When MnFe2Co3 in No. 123 is calculated with r²SCAN, the shear elastic modulus is 126 GPa and the tensile modulus is 315 GPa. When W2B3 in Pnma is calculated with r²SCAN, the shear elastic modulus is 264 GPa and the tensile modulus is 631 GPa. We ran r2SCAN+rVV10 on K5Bi5Te4S6 in P-1 and found that its shear elastic modulus is 21 GPa and its tensile modulus is 54 GPa. We ran r²SCAN on TiPt2Zn in No. 59 and found that its shear elastic modulus is 73 GPa and its tensile modulus is 197 GPa.